Calculated properties

We ran r²SCAN on a Ga atom (bonded to 4 O; 3.68 Å from the defect) at an O vacancy (charge +2; the missing O was bonded to 2 Ga and 1 Zn; nearest metals Ga at 2.0 Å, Ga at 2.1 Å, Zn at 2.1 Å, Ga at 2.2 Å and Ga at 3.2 Å) in amorphous Ga-Zn-O with Ga:Zn = 1:1 (remark: such values missed their lab check; a learned potential made the glass; includes a lasting rearrangement of the glass) and found that its quadrupole coupling C_Q of ⁷¹Ga is -14.0 MHz and its field-gradient asymmetry η is 0.14.

When a Ga atom (bonded to 4 O at 1.79 to 1.87 Å) in amorphous In-Ga oxide (In:Ga = 1:2) (defect-free, quenched sample 4) is calculated with HSE06 on r2SCAN geometries (remark: such values missed their lab check; a learned potential made the glass), the quadrupole coupling C_Q of ⁷¹Ga is -19.7 MHz.